Simulation summary

Formula; Symmetry; Case; Functional; Remark; Result
bare Al(111); -; ordered monolayer of the sulfonic acid C12H26O3S (R-SO3H → RSO3* + ½ H2, R = dodecyl), 4.84 molecules per nm², 1 per cell; r2SCAN+rVV10 on rev-vdW-DF2 geometries; not checked against measurements; work function of the uncoated surface 4.21 eV
rearranged amorphous SiO2 with F; -; one impact of a neutral 15 eV Ar atom, perpendicular impact, aimed 0.56 Å laterally from a F atom lying 1.4 Å beneath the top and 0.92 Å from a Si atom 2.3 Å beneath the top, 0 K slab; r2SCAN+rVV10 on r2SCAN geometries; "not checked against measurements; one trajectory, not a mean; a learned potential made the glass"; lasting energy change (of the relaxed slab and whatever left it, at rest, over the untouched slab and the free projectile) 0.97 eV
gaseous RuF3; -; name: ruthenium trifluoride; binary-encounter-Bethe (BEB) theory on G0W0 levels//ωB97X-D3(BJ); not checked against measurements; "total electron-impact ionization cross section at 100 eV 8.68 Å²; total electron-impact ionization cross section at 200 eV 7.85 Å²; total electron-impact ionization cross section at 500 eV 5.14 Å²; total electron-impact ionization cross section at 1000 eV 3.26 Å²"
amorphous Ga-Zn oxide (Ga:Zn = 2:1); -; "Ga atom (neighbours O at 1.90, 1.91 and 1.97 Å; nearest metal Zn at 2.87 Å; 4.04 Å from the defect) with the most spin in its sphere at an O vacancy holding one H (charge 0; as H on metal; the missing O was bonded to 2 Ga and 1 Zn; nearest metals Ga at 1.8 Å, Ga at 1.8 Å, Zn at 2.2 Å, Ga at 3.0 Å and Zn at 3.1 Å)"; LAK on r2SCAN geometries; "not checked against measurements; a learned potential made the glass; the isotropic part lacks core polarization; this form is never the stable one in HSE06"; "isotropic ⁶⁹Ga hyperfine coupling 4285 MHz; principal ⁶⁹Ga hyperfine value (smallest in size) 4204 MHz; principal ⁶⁹Ga hyperfine value (middle in size) 4206 MHz; principal ⁶⁹Ga hyperfine value (largest in size) 4446 MHz"
cubic Al2Pt; Fm-3m, #225; interstitial I, lowest-energy site, I kicks out Pt and occupies its site, I coordinated by 8 Al and 1 Pt, host Pt displaced off-lattice, I referenced to gas-phase I2; PBEsol on rescaled r2SCAN geometries; "not checked against measurements; the lowest interstitial has a host atom off its site, which may take a high barrier to reach; in the undisturbed crystal it would dissolve less, bind to vacancies much more strongly and perhaps move faster"; "solution energy (without zero-point energy) 1.76 eV; solution energy (with zero-point energy from r2SCAN) 1.78 eV"
amorphous In-Ga-Zn oxide (In:Ga:Zn = 2:3:1); -; 24 In atoms, defect-free, quenched sample 8; r2SCAN with semicore states; "such values missed their lab check, which had only other elements; a learned potential made the glass"; "mean size of the quadrupole coupling C_Q of ¹¹⁵In (over all) 221 MHz; mean size of the quadrupole coupling C_Q of ¹¹⁵In (over the 10 bonded to 5 O) 250 MHz; mean size of the quadrupole coupling C_Q of ¹¹⁵In (over the 13 bonded to 6 O) 205 MHz"
Y2O3(111) (bixbyite phase, fluorinated, 3.1 μ-F/nm²) + 4.1 adsorbed HF/nm²; -; A = 1.94 nm² per surface cell; HSE06//r2SCAN+rVV10; a rebuilt layer, which a real surface needn't reach; "highest occupied level of the slab's upper half (relative to vacuum) -6.21 eV; lowest unoccupied level of the slab's upper half (relative to vacuum) -1.10 eV"
monoclinic ZrO2; P21/c; C on O's site next to Mg on Zr's site, charge +1, spin 1/2, on the O site with 3 Zr at a mean 2.09 Å, about C1 symmetry, nucleus: Mg with 4 O at 1.95 to 2.05 Å and 1 C at 2.10 Å, part of the defect, 2.1 Å from the atom with the most spin; DD-PBE0 on HSE06 geometries; "this charge is never the stable one; the sign means little, as η is near 1"; quadrupole coupling eQVzz/h of ²⁵Mg 7.66 MHz
the reaction Rh(cod)(Cp)* → Rh(cod)* + (Cp)* on Rh(211) precovered with 11.2 H per nm²; -; 1.78 nm² cell, cod: 1,5-cyclooctadiene; harmonic transition-state theory on rev-vdW-DF2; "this method missed its lab check on clean surfaces' barriers; an adsorbate's ring lies on the surface, and has nearly left its metal; the barrier may be too high, as the path starts above the reactants' lowest state; may be too fast, as any rise to the separated fragments isn't counted"; "log10 of the forward rate constant in s⁻¹ (200 °C) 4.1; log10 of the forward rate constant in s⁻¹ (300 °C) 5.5; log10 of the forward rate constant in s⁻¹ (400 °C) 6.5"
Co(CH2CHCH2)(CO)3 adsorbate on the Si termination of CoSi2(111) with an existing CH2CHCH2 adlayer (6.1 CH2CHCH2 nm⁻²); -; lateral cell area: 1.49 nm²; RPBE//rev-vdW-DF2; "the same calculation in rev-vdW-DF2 missed its lab check on clean surfaces; the surface itself rearranges"; "adsorption energy (negative if bound) 0.56 eV; change in adsorption energy from the clean surface (positive if weaker) 0.27 eV"
H at an O vacancy site in amorphous In W oxide with In and W in the atomic ratio 14:1; -; site-averaged, E_F at the CBM, relative to ½O2 and ½H2; HSE06 (relaxed in HSE06); "a learned potential made the glass; not checked against measurements; single trapped electrons weren't searched, and may be lower in hybrids; some of its traps are shallow in r2SCAN, and may ionise in a larger cell; at some sites another trap is over 1 eV lower"; formation energy (charge -1) 4.93 eV
heavily In-doped Si3Ge (P-4m2) with 0.521% substitution on the Si sublattice (1.9×10²⁰ cm⁻³); -; ordered alloy, periodic neutral dopants, site beside 2 Si and 2 Ge, undoped r2SCAN lattice, site symmetry mm2, no SOC; r2SCAN meta-GGA; "the same calculation in HSE06 missed its lab check; another form is close in energy, and other methods may prefer it"; "computed change in the band gap (undoped host with as many holes in jellium) 0.004 eV; optical effective mass (undoped host with as many holes in jellium) 0.315 m_e; unscreened plasma energy (undoped host with as many holes in jellium) 0.908 eV"